Compound  Symmetry  System  Functional  Result
MgTiGaB3  P-3m1  -  a learned potential, on slabs that it relaxed and DFT didn't  area-weighted surface energy of the Wulff shape (MLIP-relaxed slabs, no DFT relaxation) 1.68 J/m2; percentage area of the dominant form in the equilibrium habit, from slabs optimised with a machine-learned interatomic potential and not DFT 49 %; Wulff shape flatness (MLIP-relaxed slabs, no DFT relaxation) 2.23; elongation of the equilibrium crystal shape from slabs relaxed with a machine-learned potential rather than DFT 1; ECS sphericity from MLFF-relaxed slabs without DFT relaxation 0.83
orthorhombic GaZn₃NaS₅  #19  -  a learned potential, on slabs that it relaxed and DFT didn't  area-weighted surface energy of the Wulff shape (MLIP-relaxed slabs, no DFT relaxation) 0.61 J/m2; percentage area of the dominant form in the equilibrium habit, from slabs optimised with a machine-learned interatomic potential and not DFT 23 %; Wulff shape flatness (MLIP-relaxed slabs, no DFT relaxation) 1.13; elongation of the equilibrium crystal shape from slabs relaxed with a machine-learned potential rather than DFT 1; ECS sphericity from MLFF-relaxed slabs without DFT relaxation 0.94
Pr4Ru3Rh12Hg9B8  P-62m  -  a learned potential, on slabs that it relaxed and DFT didn't  area-weighted surface energy of the Wulff shape (MLIP-relaxed slabs, no DFT relaxation) 1.25 J/m2; percentage area of the dominant form in the equilibrium habit, from slabs optimised with a machine-learned interatomic potential and not DFT 49 %; Wulff shape flatness (MLIP-relaxed slabs, no DFT relaxation) 2.02; elongation of the equilibrium crystal shape from slabs relaxed with a machine-learned potential rather than DFT 1; ECS sphericity from MLFF-relaxed slabs without DFT relaxation 0.83
schafarzikite-type zinc antimonite  -  -  a learned potential, on slabs that it relaxed and DFT didn't  area-weighted surface energy of the Wulff shape (MLIP-relaxed slabs, no DFT relaxation) 0.49 J/m2; percentage area of the dominant form in the equilibrium habit, from slabs optimised with a machine-learned interatomic potential and not DFT 54 %; Wulff shape flatness (MLIP-relaxed slabs, no DFT relaxation) 1; elongation of the equilibrium crystal shape from slabs relaxed with a machine-learned potential rather than DFT 1.86; ECS sphericity from MLFF-relaxed slabs without DFT relaxation 0.86
La3O  R-3c  -  a learned potential, on slabs that it relaxed and DFT didn't  area-weighted surface energy of the Wulff shape (MLIP-relaxed slabs, no DFT relaxation) 0.90 J/m2; percentage area of the dominant form in the equilibrium habit, from slabs optimised with a machine-learned interatomic potential and not DFT 51 %; Wulff shape flatness (MLIP-relaxed slabs, no DFT relaxation) 1; elongation of the equilibrium crystal shape from slabs relaxed with a machine-learned potential rather than DFT 1.12; ECS sphericity from MLFF-relaxed slabs without DFT relaxation 0.96
tetragonal BiSn₂Ga  #122  face: (0 0 1)  a learned potential, on slabs that it relaxed and DFT didn't  area-weighted surface energy of the Wulff shape (MLIP-relaxed slabs, no DFT relaxation) 0.59 J/m2; percentage area of the dominant form in the equilibrium habit, from slabs optimised with a machine-learned interatomic potential and not DFT 56 %; Wulff shape flatness (MLIP-relaxed slabs, no DFT relaxation) 1; elongation of the equilibrium crystal shape from slabs relaxed with a machine-learned potential rather than DFT 1.01; ECS sphericity from MLFF-relaxed slabs without DFT relaxation 0.95; area fraction of {001} facets in the Wulff shape (MLIP-relaxed slabs, no DFT relaxation) 9 %
monoclinic Ti₃MnO₈  #12  -  a learned potential, on slabs that it relaxed and DFT didn't  area-weighted surface energy of the Wulff shape (MLIP-relaxed slabs, no DFT relaxation) 0.74 J/m2; percentage area of the dominant form in the equilibrium habit, from slabs optimised with a machine-learned interatomic potential and not DFT 34 %; Wulff shape flatness (MLIP-relaxed slabs, no DFT relaxation) 1.04; elongation of the equilibrium crystal shape from slabs relaxed with a machine-learned potential rather than DFT 1.9; ECS sphericity from MLFF-relaxed slabs without DFT relaxation 0.85
trigonal Sn₂Mg₃B₄  #164  -  a learned potential, on slabs that it relaxed and DFT didn't  area-weighted surface energy of the Wulff shape (MLIP-relaxed slabs, no DFT relaxation) 0.79 J/m2; percentage area of the dominant form in the equilibrium habit, from slabs optimised with a machine-learned interatomic potential and not DFT 58 %; Wulff shape flatness (MLIP-relaxed slabs, no DFT relaxation) 2.83; elongation of the equilibrium crystal shape from slabs relaxed with a machine-learned potential rather than DFT 1; ECS sphericity from MLFF-relaxed slabs without DFT relaxation 0.77
hexagonal W₈TaKSe₆S₁₂  #194  -  a learned potential, on slabs that it relaxed and DFT didn't  area-weighted surface energy of the Wulff shape (MLIP-relaxed slabs, no DFT relaxation) 0.35 J/m2; percentage area of the dominant form in the equilibrium habit, from slabs optimised with a machine-learned interatomic potential and not DFT 78 %; Wulff shape flatness (MLIP-relaxed slabs, no DFT relaxation) 7.86; elongation of the equilibrium crystal shape from slabs relaxed with a machine-learned potential rather than DFT 1; ECS sphericity from MLFF-relaxed slabs without DFT relaxation 0.51
tetragonal SrLi₄K₂Ge₈Si₁₆P₂₄  #83  -  a learned potential, on slabs that it relaxed and DFT didn't  area-weighted surface energy of the Wulff shape (MLIP-relaxed slabs, no DFT relaxation) 0.47 J/m2; percentage area of the dominant form in the equilibrium habit, from slabs optimised with a machine-learned interatomic potential and not DFT 59 %; Wulff shape flatness (MLIP-relaxed slabs, no DFT relaxation) 1; elongation of the equilibrium crystal shape from slabs relaxed with a machine-learned potential rather than DFT 2.86; ECS sphericity from MLFF-relaxed slabs without DFT relaxation 0.80
Ba4Al9  I4/mmm  face: (0 0 1)  a learned potential, on slabs that it relaxed and DFT didn't  area-weighted surface energy of the Wulff shape (MLIP-relaxed slabs, no DFT relaxation) 0.48 J/m2; percentage area of the dominant form in the equilibrium habit, from slabs optimised with a machine-learned interatomic potential and not DFT 30 %; Wulff shape flatness (MLIP-relaxed slabs, no DFT relaxation) 1; elongation of the equilibrium crystal shape from slabs relaxed with a machine-learned potential rather than DFT 1.53; ECS sphericity from MLFF-relaxed slabs without DFT relaxation 0.95; area fraction of {001} facets in the Wulff shape (MLIP-relaxed slabs, no DFT relaxation) 0.00 %
NdTaO4  I-4  -  a learned potential, on slabs that it relaxed and DFT didn't  area-weighted surface energy of the Wulff shape (MLIP-relaxed slabs, no DFT relaxation) 0.82 J/m2; percentage area of the dominant form in the equilibrium habit, from slabs optimised with a machine-learned interatomic potential and not DFT 44 %; Wulff shape flatness (MLIP-relaxed slabs, no DFT relaxation) 1.27; elongation of the equilibrium crystal shape from slabs relaxed with a machine-learned potential rather than DFT 1; ECS sphericity from MLFF-relaxed slabs without DFT relaxation 0.90
Li4Ho5Ni4Ge6  P4/mbm  face: (0 0 1)  a learned potential, on slabs that it relaxed and DFT didn't  area-weighted surface energy of the Wulff shape (MLIP-relaxed slabs, no DFT relaxation) 1.34 J/m2; percentage area of the dominant form in the equilibrium habit, from slabs optimised with a machine-learned interatomic potential and not DFT 32 %; Wulff shape flatness (MLIP-relaxed slabs, no DFT relaxation) 1; elongation of the equilibrium crystal shape from slabs relaxed with a machine-learned potential rather than DFT 1.02; ECS sphericity from MLFF-relaxed slabs without DFT relaxation 0.97; area fraction of {001} facets in the Wulff shape (MLIP-relaxed slabs, no DFT relaxation) 0.00 %
L21 InCu₂La  -  face: (1 0 0)  a learned potential, on slabs that it relaxed and DFT didn't  area-weighted surface energy of the Wulff shape (MLIP-relaxed slabs, no DFT relaxation) 1.30 J/m2; percentage area of the dominant form in the equilibrium habit, from slabs optimised with a machine-learned interatomic potential and not DFT 33 %; Wulff shape flatness (MLIP-relaxed slabs, no DFT relaxation) 1; elongation of the equilibrium crystal shape from slabs relaxed with a machine-learned potential rather than DFT 1; ECS sphericity from MLFF-relaxed slabs without DFT relaxation 0.98; area fraction of {100} facets in the Wulff shape (MLIP-relaxed slabs, no DFT relaxation) 18 %
tetragonal Al₆Co₈NaSb₂  #123  -  a learned potential, on slabs that it relaxed and DFT didn't  area-weighted surface energy of the Wulff shape (MLIP-relaxed slabs, no DFT relaxation) 0.98 J/m2; percentage area of the dominant form in the equilibrium habit, from slabs optimised with a machine-learned interatomic potential and not DFT 66 %; Wulff shape flatness (MLIP-relaxed slabs, no DFT relaxation) 3.86; elongation of the equilibrium crystal shape from slabs relaxed with a machine-learned potential rather than DFT 1; ECS sphericity from MLFF-relaxed slabs without DFT relaxation 0.69
trigonal Nb₆Mg₃O₁₁  #164  -  a learned potential, on slabs that it relaxed and DFT didn't  area-weighted surface energy of the Wulff shape (MLIP-relaxed slabs, no DFT relaxation) 1.96 J/m2; percentage area of the dominant form in the equilibrium habit, from slabs optimised with a machine-learned interatomic potential and not DFT 32 %; Wulff shape flatness (MLIP-relaxed slabs, no DFT relaxation) 1.08; elongation of the equilibrium crystal shape from slabs relaxed with a machine-learned potential rather than DFT 1; ECS sphericity from MLFF-relaxed slabs without DFT relaxation 0.93